Simulation summary

Bi2NiPtO6 in R3
functional: r²SCAN+U
rms displacement of O along c at 298 K: 0.088 angstrom
root-mean-square displacement of oxygen perpendicular to the c axis at 298 K: 0.085 angstrom

WMoSe4 in P-3m1, holes
functional: HSE06 with spin–orbit coupling
peak relaxation-time-normalized power factor at 300 K: 6.5 ×10¹⁰ W/(m K² s)
peak relaxation-time-normalized power factor at 600 K: 13 ×10¹⁰ W/(m K² s)
peak relaxation-time-normalized power factor at 900 K: 23 ×10¹⁰ W/(m K² s)

Y2RuIrGa in Imm2, no. 44, 193Ir Mössbauer spectrum
functional: r2SCAN
Ir quadrupole splitting: -6.10 mm/s
electric field gradient Vzz at Ir: -37.9 ×10²¹ V/m²
η of the EFG at Ir: 0.51

Mo2C(101) with a NiAl(110) overlayer
functional: r²SCAN+rVV10
separation work: 3.14 J/m²
min(W_sep, 2γ_metal): 3.14 J/m²
equilibrium contact angle: 43 degrees

MnSbTe4 in C2/m, no. 12
functional: r²SCAN with spin–orbit coupling
orbital contribution to the Sb magnetic moment with spins oriented along [0.56 0 1]: -0.004 μB
Sb orbital moment for magnetization along the b axis: -0.002 μB

SmVO3 in P2_1/c, no. 14
functional: r²SCAN+U
net magnetic moment excluding 4f moments: 0.00 μB per formula unit

AgC2N3 in P3_121, no. 152, holes in the valence band
functional: r²SCAN with spin–orbit coupling
thermopower S with 1e+18 carriers/cm³ at 900 K: 859 μV/K
thermopower S with 1e+19 carriers/cm³ at 900 K: 661 μV/K
thermopower S with 1e+20 carriers/cm³ at 900 K: 463 μV/K
thermopower S with 1e+21 carriers/cm³ at 900 K: 266 μV/K

ordered Sn0.25Ge0.5Si0.25 in I-42d, no. 122, neutral Sn-site vacancy (V_{Sn}), in the tin-rich limit
functional: r2SCAN
formation energy before relaxation: 3.58 eV

TaNiTe5 in Cmcm, no. 63, holes in the valence band
functional: r²SCAN with spin–orbit coupling
remark: The undoped crystal's own electrons and holes change the coefficient by 10 μV/K or more up to 10²¹ per cm³ at 300 K, up to 10²¹ at 600 K and up to 10²¹ at 900 K, and the second set's often at heavier doping and lower temperature too. Those values, of which some even have their sign reversed, hang on the overlap, and on giving electrons and holes the same relaxation time. r2SCAN can close a real gap. HSE06 gives these bands no gap
thermopower S with 1e+18 carriers/cm³ at 600 K: -4 μV/K
thermopower S with 1e+19 carriers/cm³ at 600 K: -4 μV/K
thermopower S with 1e+20 carriers/cm³ at 600 K: -4 μV/K
thermopower S with 1e+21 carriers/cm³ at 600 K: -3 μV/K

Co3CuAl4 in P4/mmm, no. 123
functional: r2SCAN
Weiss temperature θW: -22 K

MgIr4Ge6 in I-42m, no. 121
functional: r2SCAN
absolute value of eQV_zz/h at the iridium nucleus: 114 MHz
highest nuclear quadrupole resonance frequency of iridium: 57.6 MHz

Na3B3O5(OH)2 in Pnma, no. 62, T = 300 K
functional: r2SCAN
a-axis lattice thermal conductivity of a single 100 nm grain: 2.3 W m-1 K-1
lattice thermal conductivity along the b axis within a single 100 nm grain: 2.0 W m-1 K-1
intragranular κ_lat along the c axis (grain size 100 nm): 1.5 W m-1 K-1

Ba2MnCmO6 in Fm-3m
functional: HSE06
calculated energy gap: 0.18 eV

Tl2ReBr6 in Fm-3m, no. 225
functional: r²SCAN with spin–orbit coupling
orbital moment per Re atom (M ∥ c): -0.052 μB
orbital moment per Br atom (M ∥ c): 0.010 μB
m_orb(Re) for M ∥ a: -0.050 μB
m_orb(Br) for M ∥ a: 0.009 μB

Sc3NiIr in Pmmn, no. 59, 193Ir Mössbauer spectrum
functional: r2SCAN
Ir quadrupole splitting: -1.42 mm/s
electric field gradient Vzz at Ir: -9.16 ×10²¹ V/m²
η of the EFG at Ir: 0.22

amorphous Ni0.52Si0.29Nb0.19 alloy
functional: r2SCAN
remark: a learned potential made the glass; the density missed its lab check
mean coordination by solid-angle shells: 11.923
mean bond length by solid-angle shells: 2.586 Å

Co5Ir2 in C2/m, no. 12, 193Ir Mössbauer spectrum
functional: r2SCAN
Ir quadrupole splitting: -0.63 mm/s
electric field gradient Vzz at Ir: -4.02 ×10²¹ V/m²
η of the EFG at Ir: 0.29

EuClF in P4/nmm, no. 129
functional: r²SCAN with spin–orbit coupling
magnetocrystalline anisotropy constant: 0.69 MJ/m³
magnetocrystalline energy: 0.25 meV per magnetic atom

Ca6HfO8 in Fm-3m, no. 225, substitutional Pm impurity at the Ca site (Pm_{Ca}), defect formation energy minimized over growth conditions
functional: r²SCAN with HSE06 band edges
remark: further charges may be stable
formation energy (EF = Eg/2): -1.07 eV

ordered Mg0.125Zn0.875Se in F-43m, no. 216, substitutional Mn impurity at the Mg site (Mn_{Mg}), defect formation energy minimized over growth conditions
functional: r²SCAN with HSE06 band edges
formation energy (EF = Eg/2): 0.00 eV

hexagonal SrNiO3, holes in the valence band
functional: HSE06 with spin–orbit coupling
thermopower S with 1e+18 carriers/cm³ at 900 K: 874 μV/K
thermopower S with 1e+19 carriers/cm³ at 900 K: 676 μV/K
thermopower S with 1e+20 carriers/cm³ at 900 K: 478 μV/K
thermopower S with 1e+21 carriers/cm³ at 900 K: 281 μV/K

LaFe2Al9 in P6/mmm, no. 191
functional: r²SCAN with spin–orbit coupling
orbital moment per La atom (M ∥ c): -0.009 μB
orbital moment per Fe atom (M ∥ c): 0.017 μB
m_orb(La) for M ∥ a: -0.007 μB
m_orb(Fe) for M ∥ a: 0.028 μB

SrCaSn in Pnma, no. 62, substitutional Mn impurity at the Ca site (Mn_{Ca}), defect formation energy minimized over growth conditions
functional: r²SCAN with HSE06 band edges
formation energy (EF = Eg/2): 0.55 eV

Sc8RhAu2 in C2/m
functional: r2SCAN
electric field gradient Vzz at Au: -18.7 ×10²¹ V/m²
η of the EFG at Au: 0.52
absolute value of eQV_zz/h at the gold nucleus: 247 MHz
highest nuclear quadrupole resonance frequency of gold: 129 MHz